Calculated properties

ZnGaInO4 (P2/m), F(i)–H(i) complex, Ga and Zn ordered in rows, charge +1, spin 1/2, about C1 symmetry, nucleus: O with 1 Ga at 1.91 Å and 2 Zn at 2.01 to 2.02 Å, with the most spin by r2SCAN on HSE06 geometries (remark: a lower, rearranged state exists) -> oxygen-17 quadrupole coupling constant (QCC) -7.02 MHz, N↑ − N↓ in the atom's Voronoi cell 0.532 electrons